First-principles data

fluorite-type Sn2Pt / phonons alone in PBEsol, at 300 K / 300 K mean free path of conduction electrons 13.4 nm
anti-CdI2-type Ti2O (P-3m1) / phonons alone in PBEsol, at 300 K / 300 K mean free path of conduction electrons 7.1 nm
KNi3HgS2 (R-3m) / phonons alone in PBEsol, at 300 K / 300 K mean free path of conduction electrons 24.5 nm
LaNaGe4 (P-3m1) / phonons alone in PBEsol, at 300 K / 300 K mean free path of conduction electrons 22.8 nm
LuH (P-3m1) / phonons alone in PBEsol, at 300 K / 300 K mean free path of conduction electrons 10.4 nm
K5CdP (P-6m2) / phonons alone in PBEsol, at 300 K / 300 K mean free path of conduction electrons 20.7 nm
Th2PbON (I-4m2) / phonons alone in r2SCAN, at 300 K / 300 K mean free path of conduction electrons 6.9 nm
Zr3N (P6322) / phonons alone in PBEsol, at 300 K / 300 K mean free path of conduction electrons 6.0 nm
CdNb2 (Fmmm) / phonons alone in PBEsol, at 300 K / 300 K mean free path of conduction electrons 4.9 nm
Pd5MgSe (P4/mmm) / phonons alone in PBEsol, at 300 K / 300 K mean free path of conduction electrons 13.9 nm
Al2ZnZr (P4/mmm) / phonons alone in PBEsol, at 300 K / 300 K mean free path of conduction electrons 23.9 nm
Al2Pt3Ba (P6/mmm) / phonons alone in PBEsol, at 300 K / 300 K mean free path of conduction electrons 9.2 nm
NbSe (niobium monoselenide) (P-6m2) / phonons alone in PBEsol, at 300 K / 300 K mean free path of conduction electrons 4.6 nm
Sc2GeTe (P-6m2) / phonons alone in r2SCAN, at 300 K / 300 K mean free path of conduction electrons 17.0 nm
Ir2SrSi2 (I4/mmm) / phonons alone in r2SCAN, at 300 K / 300 K mean free path of conduction electrons 14.1 nm
Bi3Ba2 (Immm) / phonons alone in PBEsol, at 300 K / 300 K mean free path of conduction electrons 3.8 nm